First-principles data

## HfRuSe4 (P4/mmm)
GGA-PBEsol results
density of states within about 0.2 eV of the Fermi level: 0.361 states/eV per atom

## Mg3P4Sb2 (P-43m, #215), ε_biax = +3.6% in the (001) plane, all other strains zero
r²SCAN results
density of states within about 0.2 eV of the Fermi level: 0.176 states/eV per atom
energy relative to the unstrained cell: 21.82 meV/atom
mean in-plane stress, positive in tension: 3.605 GPa

## IrPdPt2Si4 (Pm, #6), -1% [010] uniaxial strain
GGA-PBEsol results
density of states within about 0.2 eV of the Fermi level: 0.238 states/eV per atom
energy relative to the unstrained cell: 0.691 meV/atom
uniaxial stress, positive in tension: -1.477 GPa

## Cu3Ni3Sn2 (Pm, #6), -3% [100] uniaxial strain
r²SCAN results
density of states within about 0.2 eV of the Fermi level: 0.445 states/eV per atom
energy relative to the unstrained cell: 3.296 meV/atom
uniaxial stress, positive in tension: -2.720 GPa

## CGe2Pb2Sn (I-4m2, #119)
DFT-LDA results
density of states within about 0.2 eV of the Fermi level: 0.288 states/eV per atom

## Ge2PbC3 (P3m1), -2.25% uniaxial strain along [0001]
r²SCAN results
density of states within about 0.2 eV of the Fermi level: 0.091 states/eV per atom
energy relative to the unstrained cell: 6.097 meV/atom
uniaxial stress, positive in tension: -6.378 GPa

## SeSnTe (P-3m1, #164), at the lattice parameters of MoSeTe
GGA-PBE results
density of states within about 0.2 eV of the Fermi level: 0.586 states/eV per atom

## Cu3O4Zn (Pm-3m, #221)
GGA-PBE results
density of states within about 0.2 eV of the Fermi level: 0.573 states/eV per atom